DFT results

PBE0@PBE predicts that a freestanding sheet of GaTeCl has an ionisation energy of 7.52 eV. PBE+D3(BJ) gives ruthenium diselenide (Pa-3, no. 205) a shear modulus (VRH average) of 100.2 GPa, a polycrystalline Young's modulus (Hill) of 246.8 GPa, a C11 of 335.0 GPa, a C12 of 62.50 GPa and a C44 of 81.37 GPa. CHGNet 0.3.0 (machine-learned potential) gives MgLa2TiO6 (P21/c) (-1.6% uniaxial strain along [100]) a strain energy per atom of 1.547 meV per atom and a σ (uniaxial, tension positive) of -2.426 GPa. PW91 predicts that YSc₂InN₄ (Cmme, no. 67) has an electron effective mass of 0.26 m₀. PBEsol predicts that NaCl-type lanthanum antimonide ((001) biaxial strain, ε_∥ = +1.5%, ε_⊥ = 0) has a lowest zone-center optical phonon frequency (negative if imaginary) of 118.4 cm⁻¹. PBE gives CaPbRu₂O₆ (I-42m, no. 121) (fixed SrPbRu₂O₆ cell) a calculated band-gap energy of 0.00 eV. LAK predicts that Sn2O3 (P21/c) has a ΔH_f of -1.70 eV/atom. CHGNet 0.3.0 (machine-learned potential) gives Ba₂RuNbO₆ (P4/mmm, no. 123) (+3% [110] uniaxial strain, lateral dimensions fixed) a strain energy per atom of 7.267 meV per atom and a σ (uniaxial, tension positive) of 5.518 GPa.